crystal, case, functional, remark, result
amorphous In-Ga-Zn oxide (In:Ga:Zn = 5:1:6), "Zn atom (bonded to 4 O at 1.88 to 2.06 Å), defect-free, quenched sample 5", r²SCAN with semicore states, such values missed their lab check; a learned potential made the glass, ⁶⁷Zn quadrupolar coupling constant C_Q -26.8 MHz
a-InGaZnO (In:Ga:Zn = 1:1:4), "O atom (bonded to 2 In and 2 Zn; 3.34 Å from the defect) at interstitial H (charge -1; as a hydroxyl; nearest metals Ga at 2.5 Å, Zn at 2.6 Å, Zn at 2.6 Å, Zn at 2.9 Å and Ga at 2.9 Å)", HSE06 on r²SCAN geometries, "such values missed their lab check; a learned potential made the glass; it may ionize in a larger cell; metals trap two of the electrons, and in HSE06 such forms are almost never as stable as charge +1; the sign means little, as η is near 1", C_Q (e²qQ/h) of ¹⁷O 2.19 MHz